Calculated properties

Crystal	Case	Functional	Remark	Q$_{Bader}$ of Al (ground state) [e]	Final-state partial charge on Al from Bader analysis, including the charge of the core hole [e]
bare (0001) surface of α-Al$_2$O$_3$	surface Al atom (bonded to 3 O, and to C of the adsorbate; 0.4 Å above the adsorbate-free surface's top heavy atom) beside reacted GaEt3 (split into C4H10Ga (on Al and O) and C2H5 (on Al)), adsorbate coverage of 0.73 per nm²	r2SCAN on r2SCAN+rVV10 geometries	other products may be lower	2.45	2.84